Simulation summary

Sc2S3 (Pbcn); r2SCAN (remark: without LO-TO splitting); highest Γ-point phonon frequency: 346 cm^-1
FrInO2 (I-42d), -1% [100] uniaxial strain; r2SCAN (remark: without LO-TO splitting); highest Γ-point phonon frequency: 690 cm^-1
Pb5S4Te (R-3m), +1% (11-20) biaxial strain; PBEsol (remark: without LO-TO splitting); highest Γ-point phonon frequency: 224 cm^-1
Lu2S2Se (Immm); HSE06 (remark: without LO-TO splitting); highest Γ-point phonon frequency: 319 cm^-1
Hf3C2F (P-3m1); PBEsol (remark: without LO-TO splitting); highest Γ-point phonon frequency: 631 cm^-1
HfVW (P4/nmm); PBEsol (remark: without LO-TO splitting); highest Γ-point phonon frequency: 272 cm^-1
RhNi2Sn (P4/mmm); HSEsol (remark: without LO-TO splitting); highest Γ-point phonon frequency: 265 cm^-1
CaNiSi2 (P63/mmc); PBEsol (remark: without LO-TO splitting); highest Γ-point phonon frequency: 354 cm^-1
Nb4B2SnGe (P-6m2); PBEsol (remark: without LO-TO splitting); highest Γ-point phonon frequency: 633 cm^-1
HfSSe (P3m1), at 4 GPa; r2SCAN+D3(BJ) (remark: without LO-TO splitting); highest Γ-point phonon frequency: 342 cm^-1
Pb3MgSnTe5 (R3m); r2SCAN (remark: without LO-TO splitting); highest Γ-point phonon frequency: 199 cm^-1
CaNi2AgZn2 (P-3m1), same cell size and shape as CaAu2AgZn2; SevenNet-l3i5 (machine-learned potential) (remark: without LO-TO splitting); highest Γ-point phonon frequency: 175 cm^-1
Sr4PbS5 (I4/mmm); r2SCAN (remark: without LO-TO splitting); highest Γ-point phonon frequency: 257 cm^-1
Nb3W5 (Pmm2); PBEsol (remark: without LO-TO splitting); highest Γ-point phonon frequency: 280 cm^-1
CaCuIn2 (Cmcm), pressure: 2 GPa; PET-OMat-S (machine-learned potential) (remark: without LO-TO splitting); highest Γ-point phonon frequency: 186 cm^-1
D022 VNi3 (I4/mmm), +3.38% shear strain between [100] and [001]; r2SCAN (remark: without LO-TO splitting); highest Γ-point phonon frequency: 280 cm^-1